{"compound": "tetragonal Na₂ZnSnS₄", "space_group": "I4̄2m, tetragonal", "method": "r2SCAN+rVV10, Reuss's bound at 300 K", "bulk modulus in the Reuss approximation at 300 K using r²SCAN with van der Waals corrections [GPa]": 31}
{"compound": "tetragonal EuTe₂", "space_group": "P4/nmm, tetragonal", "method": "r2SCAN+rVV10, Reuss's bound at 300 K", "bulk modulus in the Reuss approximation at 300 K using r²SCAN with van der Waals corrections [GPa]": 41.9}